Calculated properties

Formula  Space group  Theory  Effective mass of electrons [m_0]
orthorhombic PdNiCaO₄  Imma  r2SCAN+U  1.70
rhombohedral GdNaTeS  R3m  r2SCAN+rVV10  0.71
cubic PmRa₂SbO₆  Fm3̄m  r²SCAN  0.35
monoclinic U₃K₂N₆  C2/m  r²SCAN  34.00
tetragonal OsNa₄O₅  I4  r²SCAN  5.00
orthorhombic Dy₂S₂ICl  Pmm2  r2SCAN+rVV10  0.73
monoclinic Hf₃In₂Cu₂Se₈  C2/m  r²SCAN  0.65
Sb2OF8  P2/c  r2SCAN+rVV10  1.10
monoclinic PaNd₂Rb₂Se₆  C2/m  r2SCAN+rVV10  1.60
trigonal TaNpSrO₆  P3̄1c  r²SCAN  7.40
monoclinic SnLiNaO₃  C2/m  r²SCAN  0.40
Li3InAs2  Ibam  r²SCAN  0.33